{"compound": "ZrMo₂B₄", "space_group": "Immm", "system": "(100)-oriented surface, 7.8 Å slab", "method": "r2SCAN+D3(BJ)-ATM", "density of states within about 0.2 eV of the Fermi level [states/eV per atom]": 0.434}
{"compound": "Mg₂Y₆C", "space_group": "C2/m", "method": "hybrid DFT (HSE06)", "density of states within about 0.2 eV of the Fermi level [states/eV per atom]": 0.365}
{"compound": "Ag3Al", "space_group": "R-3m", "system": "(11-20) surface, 5.8 Å film", "method": "SG4", "remark": "doubtful", "density of states within about 0.2 eV of the Fermi level [states/eV per atom]": 0.395}
{"compound": "Fe3Al5", "space_group": "P4/mmm", "method": "DFT-LDA", "density of states within about 0.2 eV of the Fermi level [states/eV per atom]": 0.634}
{"compound": "NdRu₂Ge₂", "space_group": "I4/mmm", "system": "(100)-oriented surface, 6.3 Å slab", "method": "r2SCAN+rVV10", "density of states within about 0.2 eV of the Fermi level [states/eV per atom]": 0.669}
{"compound": "Sr2Ag2Ga", "space_group": "C2/c", "system": "(100) surface, 10.0 Å film", "method": "SOGGA", "density of states within about 0.2 eV of the Fermi level [states/eV per atom]": 0.644}
{"compound": "Ta2NbAl2", "space_group": "P4/mbm", "method": "DFT-LDA", "density of states within about 0.2 eV of the Fermi level [states/eV per atom]": 0.360}
{"compound": "SrPtAs", "space_group": "P-6m2", "system": "(11-20) surface, 4.3 Å film", "method": "HSEsol", "remark": "doubtful", "density of states within about 0.2 eV of the Fermi level [states/eV per atom]": 0.515}
{"compound": "Co₂AlGe₂", "system": "film with its surfaces parallel to the (0001) planes, around 9 Å in thickness, indices relative to the ordered structure's axes", "method": "hybrid DFT (HSE06)", "density of states within about 0.2 eV of the Fermi level [states/eV per atom]": 0.195}
{"compound": "MnP-type PtSi", "system": "(110)-oriented surface, 6.1 Å slab", "method": "WC", "density of states within about 0.2 eV of the Fermi level [states/eV per atom]": 0.377}
{"compound": "Pt₅NiGe₃", "space_group": "Amm2", "method": "WC", "density of states within about 0.2 eV of the Fermi level [states/eV per atom]": 0.286}
{"compound": "BaCaZn", "space_group": "C2/m", "system": "(110)-oriented surface, 8.5 Å slab", "method": "DFT (PBEsol)", "density of states within about 0.2 eV of the Fermi level [states/eV per atom]": 1.063}
{"compound": "Mg₃PtPd", "system": "film with its surfaces parallel to the (001) planes, film thickness ca. 9 Å, Miller indices {110} in the underlying tetragonal lattice, Li substitution at the outermost Mg positions", "method": "DFT (PBEsol)", "density of states within about 0.2 eV of the Fermi level [states/eV per atom]": 0.359}
{"compound": "VMo₄Si₃", "system": "film with its surfaces parallel to the (101) planes, thickness ≈ 11 Å, indices referred to the ordered cell, W substituted for the outermost Mo", "method": "vdW-DF-cx", "density of states within about 0.2 eV of the Fermi level [states/eV per atom]": 0.835}
{"compound": "MnFePtNi₃", "space_group": "P4mm", "system": "(110)-oriented surface, 7.4 Å slab", "method": "vdW-DF-cx", "density of states within about 0.2 eV of the Fermi level [states/eV per atom]": 1.101, "spin polarisation near the Fermi level [%]": -33.18, "largest spin moment on one atom [μB]": 3.925}
{"compound": "ScFeSi", "space_group": "P4/nmm", "system": "(100)-oriented surface, 11.7 Å slab", "method": "DFT (r2SCAN)", "remark": "doubtful", "density of states within about 0.2 eV of the Fermi level [states/eV per atom]": 0.616, "spin polarisation near the Fermi level [%]": -17.56, "largest spin moment on one atom [μB]": 2.424}